Simulation summary

Calculations on Lu2O3(110) deposited on PbSe(110) with r2SCAN+rVV10 with HSE06 band edges yield a valence offset (film less substrate) of -2.52 eV and a conduction offset (film less substrate) of 2.89 eV.

With r2SCAN+rVV10 with HSE06 band edges, we obtain for InSb(100) deposited on TeO2(101) a valence offset (film less substrate) of 2.45 eV and a conduction offset (film less substrate) of -1.59 eV.

With HSE06 hybrid DFT, we obtain for BaCdAsF (space group P4/nmm, tetragonal) (remark: or more) a hole mass in HSE06, in the heaviest direction of 50 mₑ.

Calculations on a GaP0.0625As0.9375/Al0.875In0.125P heterostructure on GaAs(001) with HSE06 with spin–orbit coupling yield an electron barrier from the first layer into the second of -0.231 eV, a hole barrier from the first layer into the second of 0.826 eV, a computed first layer's gap of 1.35 eV and a computed second layer's gap of 1.95 eV.

With r2SCAN+rVV10, we obtain for the ScTaO4(010)/Ge2As2Te5(0001) interface a work of separation of 0.351 J/m², a shortest distance across of 3.11 Å and an interface dipole of 0.251 eV.

Calculations on TiSi3/Al2O3 with r2SCAN meta-GGA (remark: a learned potential made the glass; this method failed a lab check: effective work function on HfO₂) yield an effective work function of 4.16 eV.

With r2SCAN meta-GGA, we obtain for Mg2Ru2Si (space group C2/c, monoclinic) a volume of 17 Å³/atom.

Calculations on a vertical WSeTe/WS2 heterostructure of monolayers with HSE06 with r2SCAN's spin-orbit shift yield a computed lower sheet's gap of 2.04 eV and a computed upper sheet's gap of 1.49 eV.

Calculations on BaNiF6(10-10) deposited on In2O3(100) with r2SCAN+rVV10 with HSE06 band edges yield a valence offset (film less substrate) of -2.54 eV and a conduction offset (film less substrate) of -1.16 eV.

Calculations on Ca2Si(001) deposited on NaCl(100) with r2SCAN+rVV10 with HSE06 band edges yield a valence offset (film less substrate) of 5.38 eV and a conduction offset (film less substrate) of -0.627 eV.

Calculations on the NaCl(100)/InGaO3(0001) interface with r2SCAN+rVV10 yield a work of separation of 0.359 J/m², a shortest distance across of 2.28 Å and an interface dipole of -0.521 eV.

Calculations on P42/mnm IrO2(101) on R-3m MgB9N(10-11) with r2SCAN+rVV10 yield a shortest distance across of 1.42 Å and an interface dipole of 0.466 eV.

Calculations on MgO(100) with a ZrTe3(001) overlayer with r2SCAN+rVV10 with HSE06 band edges (remark: this method failed a lab check: a barrier's change between two metals on one substrate) yield an electron barrier of 5.31 eV and a hole barrier of 1.38 eV.

With r2SCAN meta-GGA, we obtain for amorphous SiO2/HfO2 with an oxide layer of 75% Cs and 25% Na (remark: a learned potential made the glass) an added thickness of 3.41 Å and an energy per cation from its crystalline oxide of -1.51 eV.

Calculations on RbF(100) deposited on Sb2Se3(100) with r2SCAN+rVV10 with HSE06 band edges yield a valence offset (film less substrate) of -2.41 eV and a conduction offset (film less substrate) of 3.99 eV.

Calculations on the HgF2(110)/ZnSe(110) interface with r2SCAN+rVV10 yield a work of separation of 1.46 J/m², a shortest distance across of 1.93 Å and an interface dipole of -0.229 eV.

Calculations on Al13Ta3O21 (space group P-3) with r2SCAN meta-GGA yield a density of 6.02 g/cm³, an energy above competing phases of 62 meV/atom, a cohesive energy of 6.54 eV/atom and a states at Fermi level of 0.05 per eV per atom.

Calculations on F-43m InSb(110) on P42/mnm MnF2(100) with r2SCAN+rVV10 with HSE06 band edges yield a valence offset (film less substrate) of 2.67 eV and a conduction offset (film less substrate) of -2.06 eV.

Calculations on P21/m MoTe2(001) on Fm-3m Li2Te(110), fit 2 with r2SCAN+rVV10 yield a shortest distance across of 3.08 Å and an interface dipole of 0.166 eV.

Calculations on the SrO(100)/BaSnO3(100) interface with r2SCAN+rVV10 yield a work of separation of 1.38 J/m², a shortest distance across of 2.22 Å and an interface dipole of -2.75 eV.

With r2SCAN+rVV10 with HSE06 band edges, we obtain for P63/mcm Ti5Si3(0001) on P42/nmc HfO2(101) (remark: this method failed a lab check: a barrier's change between two metals on one substrate) an electron barrier of 1.42 eV and a hole barrier of 4.88 eV.

With r2SCAN+rVV10 with HSE06 band edges, we obtain for W(110) on Ta2O5(100) (B-type pentoxide structure) an electron barrier of 1.24 eV. In experiments on W on Ta2O5 (amorphous), the Schottky barrier for electrons is 0.67 eV (film, effective barrier, bottom interface, CVD Ta2O5 on W, I-V temperature dependence).

Calculations on ZnCr4Se3S (space group P-31m) with r2SCAN meta-GGA yield a density of 5.53 g/cm³, an energy above competing phases of 165 meV/atom, a cohesive energy of 3.43 eV/atom and a states at Fermi level of 0.33 per eV per atom.

Calculations on Pm-3m ScPt(110) on P63/mmc InGaO3(10-12) with r2SCAN+rVV10 (remark: this method failed a lab check: work of separation) yield a work of separation of 2.65 J/m².

With r2SCAN+rVV10, we obtain for the In(101)/SrIn2P2(0001) interface a shortest distance across of 2.82 Å and an interface dipole of -0.509 eV.

Calculations on the SrMg2Sb2(0001)/SrSi6N8(010) interface with r2SCAN+rVV10 yield a work of separation of 1.20 J/m², a shortest distance across of 2.03 Å and an interface dipole of -1.41 eV.

Calculations on Hf on BAs(110) with r2SCAN meta-GGA yield an interface energy of -1.19 J/m².

With r2SCAN+rVV10 with HSE06 band edges, we obtain for CdCN2(11-20) deposited on SiGe(110) a valence offset (film less substrate) of -1.96 eV and a conduction offset (film less substrate) of 0.626 eV.

With r2SCAN+rVV10 with HSE06 band edges, we obtain for SrF2(111) deposited on Sr2PdO3(001) a valence offset (film less substrate) of -4.78 eV and a conduction offset (film less substrate) of 2.26 eV.

Calculations on the Hf3Si2/Ga2AsSb(110) interface with r2SCAN with HSE06 band edges (remark: this method failed a lab check: a barrier's change between two contacts on one III–V crystal; this method failed a lab check: a barrier's change between two nitrides or other such compounds on Si or Ge) yield an electron barrier of 0.0957 eV and a hole barrier of 0.316 eV.

With HSE06 with spin–orbit coupling, we obtain for AlP/GaAs0.125P0.625Sb0.25 on GaP(110) an electron barrier from the first layer into the second of 0.0900 eV, a hole barrier from the first layer into the second of -1.42 eV, a computed first layer's gap of 2.19 eV and a computed second layer's gap of 0.867 eV.

Calculations on a (100)-oriented surface of ThNi2RuBe2 (space group Cmmm, orthorhombic) (no spin) with r2SCAN meta-GGA yield a work function of 3.9 eV.